Computed values

Calculations on a F atom occupying a Se lattice site (F(Se)) in KLi2AsSe4 in I-42m with r2SCAN+rVV10 with HSE06 band edges yield a number of unpaired electrons (q = +1) of 0.00, a number of unpaired electrons (q = 0) of 1 and a number of unpaired electrons (q = -1) of 0.00.
With r2SCAN+rVV10 with HSE06 band edges, we obtain for a Mn atom occupying a B lattice site (Mn(B)) in hexagonal boron nitride a number of unpaired electrons (q = +1) of 3, a number of unpaired electrons (q = 0) of 4, a number of unpaired electrons (q = -1) of 5 and a number of unpaired electrons (q = -2) of 4.
With r2SCAN+rVV10 with HSE06 band edges, we obtain for a Mo vacancy (V(Mo)) in WMoSe2S2 in P-6m2 (remark: further charges may be stable) a number of unpaired electrons (q = 0) of 2.
With r2SCAN with HSE06 band edges, we obtain for a Li atom occupying a Zn lattice site (Li(Zn)) in zinc cyanamide in I-42d (remark: further charges may be stable) a number of unpaired electrons (q = 0) of 1 and a number of unpaired electrons (q = -1) of 0.00.
Calculations on a Nb vacancy (V(Nb)) in NbSeCl3 in P2/c with r2SCAN+rVV10 with HSE06 band edges yield a number of unpaired electrons (q = 0) of 1, a number of unpaired electrons (q = -1) of 0.00 and a number of unpaired electrons (q = -2) of 1.
With r2SCAN with HSE06 band edges, we obtain for a Mg atom occupying a La lattice site (Mg(La)) in LaCOB in Cm a number of unpaired electrons (q = +2) of 1, a number of unpaired electrons (q = +1) of 0.00, a number of unpaired electrons (q = 0) of 1 and a number of unpaired electrons (q = -1) of 0.00.
With r2SCAN+rVV10 with HSE06 band edges, we obtain for a S atom occupying an O lattice site (S(O)) in α-molybdenum(VI) oxide in Pnma (4c site (0.23, 0.25, 0.03)) (remark: further charges may be stable) a number of unpaired electrons (q = +4) of 2, a number of unpaired electrons (q = +2) of 0.00 and a number of unpaired electrons (q = 0) of 0.00.
With r2SCAN with HSE06 band edges, we obtain for a K atom occupying a Ba lattice site (K(Ba)) in BaSr3O4 in Cmmm (remark: further charges may be stable) a number of unpaired electrons (q = 0) of 1 and a number of unpaired electrons (q = -1) of 0.00.
Calculations on a Sr vacancy (V(Sr)) in SrSi7N10 in Pc with r2SCAN with HSE06 band edges yield a number of unpaired electrons (q = -1) of 1 and a number of unpaired electrons (q = -2) of 0.00.
Calculations on a Sn vacancy (V(Sn)) in TiSn2O4 in P4_2/mbc with r2SCAN with HSE06 band edges (remark: further charges may be stable) yield a number of unpaired electrons (q = -1) of 1 and a number of unpaired electrons (q = -2) of 0.00.
Calculations on a Li atom occupying a Cd lattice site (Li(Cd)) in Cs2CdSn3Se8 in P2_12_12_1 with r2SCAN+rVV10 with HSE06 band edges (remark: further charges may be stable) yield a number of unpaired electrons (q = 0) of 1 and a number of unpaired electrons (q = -1) of 0.00.
Calculations on N on Se's site in Zn3In2Se6 in R3 (site 3a at 0 0 0.3) with r2SCAN+rVV10 with HSE06 band edges (remark: further charges may be stable) yield a number of unpaired electrons (q = 0) of 1 and a number of unpaired electrons (q = -1) of 0.00.